DFT results

AlZr₂Ti (R-3m), -0.8% uniaxial deformation along [11-20]
functional: GGA-PBE
unit-cell edge length a: 4.850 Å
c: 11.80 Å
D_calc: 5.372 g/cm^3
mean NN distance: 2.944 Å
shortest center-to-vertex distance in the Al coordination polyhedron: 2.955 Å
d_max from Al to its first coordination shell: 2.959 Å

Ta₂LuYO₈ (P2)
functional: MACE-MPA-0 (machine-learned potential)
softest optical mode frequency at q = 0 (negative if unstable): 56.64 1/cm

Hf₄Zn₃SnO₁₂ (Im-3)
functional: PET-OMat-S (machine-learned potential)
atomic volume: 12 Å³ per atom

AlLuSi₂O₇ (C2/c)
functional: SevenNet-l3i5 (machine-learned potential)
softest optical mode frequency at q = 0 (negative if unstable): -162.3 1/cm